{"formula": "LiCaSb", "sg": "P4/nmm, no. 129", "case": "Bi replacing Sb, at a (001) biaxial strain of +1% (ordered structure's axes), site fraction 1/8", "xc": "r2SCAN+D4", "remark": "doubtful: it includes the strain energy of another functional's geometry", "substitution energy E_sub [eV]": 0.49}
{"formula": "CaMn₂Sb₂", "sg": "P3̄m1, no. 164", "case": "Pb replacing Sb, 1 in every 12 substituted", "xc": "PET-OMat-S (machine-learned potential)", "substitution energy E_sub [eV]": 1.01}
{"formula": "C54-TiSi₂", "case": "W replacing Ti, 1 in every 12 substituted", "xc": "PBE", "substitution energy E_sub [eV]": 0.55}
{"formula": "Zr₃Si₃N₈", "sg": "R3, no. 146", "case": "B replacing Si, 1 in every 6 substituted", "xc": "PBE", "substitution energy E_sub [eV]": 1.56}
{"formula": "GaAlO₃", "sg": "R3̄, no. 148", "case": "Sn replacing Ga, 1 in every 8 substituted", "xc": "MACE-MPA-0 (machine-learned potential)", "substitution energy E_sub [eV]": 1.68}
{"formula": "Sn₂Si₅Ge₇", "sg": "Cm, no. 8", "case": "In replacing Si (site 3 of 3), 1 in every 10 substituted", "xc": "MACE-MPA-0 (machine-learned potential)", "substitution energy E_sub [eV]": 0.55}
{"formula": "ZrTi₂N₃", "sg": "P3̄m1, no. 164", "case": "Fe replacing Ti, 1 in every 8 substituted", "xc": "PBE", "substitution energy E_sub [eV]": 3.83}
{"formula": "HfTiSSe₃", "sg": "P3m1, no. 156", "case": "Sb replacing Se (site 3 of 3), 1 in every 12 substituted", "xc": "r2SCAN+rVV10", "remark": "doubtful: it includes the strain energy of another functional's geometry", "substitution energy E_sub [eV]": 2.17}
{"formula": "ZrNCl", "sg": "R3̄m, no. 166", "case": "Se replacing Cl, 1 in every 8 substituted", "xc": "MACE-MPA-0+D3(BJ) (machine-learned potential)", "substitution energy E_sub [eV]": 1.85}
{"formula": "CsK₃Cl₄", "sg": "C2/m, no. 12", "case": "Ba replacing Cs, 1 in every 4 substituted", "xc": "PBE", "substitution energy E_sub [eV]": 0.73}
{"formula": "IrPdGe", "sg": "P4/nmm", "case": "In substituting for Pd, 1 in 8", "xc": "PET-OMat-S (machine-learned potential)", "substitution energy E_sub [eV]": -0.09}
{"formula": "SnSSe", "sg": "P3m1, no. 156", "case": "Bi replacing Sn (next to 6 S), 1 in every 8 substituted", "xc": "rev-vdW-DF2", "substitution energy E_sub [eV]": 0.99}
{"formula": "MoVS₄", "sg": "P6̄m2, no. 187", "case": "P replacing S (next to 3 Mo), 1 in every 16 substituted", "xc": "PBE+D3(BJ)", "substitution energy E_sub [eV]": 1.77}
{"formula": "Hf₃ZrN₄", "sg": "Pm3̄m, no. 221", "case": "O replacing N (next to 6 Hf), 1 in every 16 substituted", "xc": "r²SCAN", "remark": "doubtful: it includes the strain energy of another functional's geometry", "substitution energy E_sub [eV]": -0.94}
{"formula": "TaMoS₄", "sg": "P6̄m2, no. 187", "case": "W replacing Mo, +1% biaxial strain in the (0001) plane, 1/4 doping", "xc": "PBE+D3(BJ)", "substitution energy E_sub [eV]": 0.14}
{"formula": "pyrochlore Pb₂Ta₂O₇", "sg": "Fd3̄m, no. 227", "case": "F replacing O (4-fold site), 1 in every 28 substituted", "xc": "PBE", "substitution energy E_sub [eV]": -0.77}